DFT results

| crystal | space group | method | lowest optical-branch frequency at the BZ center (negative for an imaginary mode) [cm⁻¹] |
|---|---|---|---|
| FeCoNi | Pnma | GGA-PBEsol | 112.9 |